{"compound": "surface reaction IrH(CO)4_ads → Ir(CO)4_ads + H_ads on Ir(111) with 7.8 × 10¹⁴ cm⁻² of preadsorbed O", "system": "1.03 nm² cell", "method": "rev-vdW-DF2", "remark": "the layer rearranges into a higher form than its reference, and a lower one may exist", "Ir-H distance in the transition state (breaking bond) [Å]": 2.26, "magnitude of the transition state's imaginary frequency (rigid slab) [cm-1]": 112, "net Bader charge on the adsorbate in the transition state [e]": 0.05, "zero-point correction to the forward barrier [eV]": -0.03}